AlSO5H (C2/c, No. 15)
functional: r2SCAN
G-modulus: 59 GPa
Young modulus: 146 GPa

Al8Co2Mn (Cmmm, No. 65)
functional: r2SCAN
G-modulus: 56 GPa
Young modulus: 141 GPa

Al2Pd5Y (I4/mmm, No. 139)
functional: r2SCAN
G-modulus: 64 GPa
Young modulus: 167 GPa

Zn3Cu2Ca (P6/mmm, No. 191)
functional: r2SCAN
G-modulus: 40 GPa
Young modulus: 103 GPa

AgCoHf4 (F-43m, No. 216)
functional: r2SCAN
G-modulus: 46 GPa
Young modulus: 124 GPa

SnTi4O10 (P-1, No. 2)
functional: r²SCAN+rVV10
G-modulus: 107 GPa
Young modulus: 275 GPa

TiNi15Al4 (P4/mmm)
functional: r2SCAN
G-modulus: 104 GPa
Young modulus: 266 GPa

Ca3Pt2Si2 (Pbcm)
functional: r2SCAN
G-modulus: 41 GPa
Young modulus: 105 GPa